Calculated properties

Task: estimate the r2SCAN+rVV10 result for BS (boron monosulfide) (P3̄m1).
Answer: average Bader volume of B 5.1 Å3 and average Bader volume of S 22.7 Å3

Task: estimate the r2SCAN result for C14 TiZn₂ (P6₃/mmc).
Answer: net magnetic moment μ 0.46 μB/atom

Task: estimate the r2SCAN result for Sc₂Mg₂PdPt₂Zn (P4̄m2).
Answer: interband contribution to ε2 at 3 eV 7.9 and interband contribution to ε2 at 5 eV 8.4

Q: What does r2SCAN give for Nb₂Zn (P4₂/mnm)?
A: The ε1 at 633 nm is -10 and the dielectric loss factor ε″ at 633 nm wavelength is 27.

Q: What does r2SCAN+U give for K₃Co₂PaO₆ (C2/m)?
A: The dNN(Co–O) is 2.18 Å, the dNN(Pa–O) is 2.19 Å and the dNN(K–O) is 2.65 Å.

Task: estimate the HSE06 result for Ba₄Mn₃TiO₁₂ (R3̄m).
Answer: calculated Eg^dir 3.61 eV

Task: estimate the r2SCAN result for ErPtSn (P6̄2m).
Answer: interband contribution to ε2 at 3 eV 17 and interband contribution to ε2 at 5 eV 8.3

Task: estimate the r2SCAN result for BiGaHfO₅ (C2/c).
Answer: zz component of the Bi electric-field-gradient tensor in its principal axis system 46.7 ×10²¹ V/m², asymmetry parameter of the electric field gradient at Bi 0.64, modulus of the bismuth nuclear quadrupole coupling e²Qq/h 477 MHz, highest pure quadrupole resonance frequency of bismuth 76.8 MHz, zz component of the Ga electric-field-gradient tensor in its principal axis system 3.28 ×10²¹ V/m² and asymmetry parameter of the electric field gradient at Ga 0.21

Task: estimate the HSE06 result for SrZnPBr (R3̄m).
Answer: calculated Eg^dir 1.83 eV and calculated fundamental gap including spin–orbit effects 1.82 eV

Task: estimate the r2SCAN+rVV10 result for K2Au2USe4 (C2/m).
Answer: mh* along b 0.36 m_0 and hole effective mass along a 2.6 m_0

Q: What does r2SCAN+rVV10 give for CdGa₄Bi₄S (R3m)?
A: The zz component of the Cd electric-field-gradient tensor in its principal axis system is -3.35 ×10²¹ V/m², the asymmetry parameter of the electric field gradient at Cd is 0.00, the zz component of the S electric-field-gradient tensor in its principal axis system is 2.20 ×10²¹ V/m², the asymmetry parameter of the electric field gradient at S is 0.00, the modulus of the sulfur nuclear quadrupole coupling e²Qq/h is 3.69 MHz and the highest pure quadrupole resonance frequency of sulfur is 1.84 MHz.

Task: estimate the r2SCAN result for NbCo3Al2 (P4/mmm).
Answer: ΔHf -0.38 eV/atom